We ran r2SCAN+rVV10 on Br3 Ce1 Cl1 [Imma] and found that its conduction-band effective mass is 13.00 m_e.
When Cu1 I5 Li4 [R3m] is calculated with r2SCAN+rVV10, the conduction-band effective mass is 0.33 m_e.
When Cs2 S4 Zn3 [Ibam] is calculated with r2SCAN+rVV10, the conduction-band effective mass is 0.37 m_e.
When Ca3BCNBr2 [Pnma] is calculated with r2SCAN meta-GGA, the conduction-band effective mass is 0.90 m_e.
When Rb2AuBr7 [I4/mmm] is calculated with r2SCAN+rVV10, the conduction-band effective mass is 0.33 m_e.
We ran r2SCAN+rVV10 on Gd2CdS4 [Fd-3m] and found that its conduction-band effective mass is 0.28 m_e.
We ran r2SCAN+rVV10 on At1 Ca1 F1 [P4/nmm] and found that its conduction-band effective mass is 0.26 m_e.
We ran r2SCAN meta-GGA on Nb1 O5 Ta1 [Cc] and found that its conduction-band effective mass is 1.10 m_e.
When Rb3KTl4Cl8 [R-3m] is calculated with r2SCAN+rVV10, the conduction-band effective mass is 0.51 m_e.
When Na2PaCl6 [P42/mnm] is calculated with r2SCAN+rVV10, the conduction-band effective mass is 29.00 m_e.
When LiAg3TiSe4 [P-43m] is calculated with r2SCAN+rVV10, the conduction-band effective mass is 1.90 m_e.
We ran r2SCAN+rVV10 on C13H19NO3 [P-1] and found that its conduction-band effective mass is 4.00 m_e.
When Fr2PdSe2 [Immm] is calculated with r2SCAN+rVV10, the conduction-band effective mass is 1.20 m_e.
When Fe1 Sb2 Se4 [C2/m] is calculated with r2SCAN+rVV10, the conduction-band effective mass is 1.80 m_e.
We ran r2SCAN meta-GGA on Zn3TeS2 [Cc] and found that its conduction-band effective mass is 0.17 m_e.
When Ac1 Br1 Cr1 O4 [C2/m] is calculated with r2SCAN meta-GGA, the conduction-band effective mass is 12.00 m_e.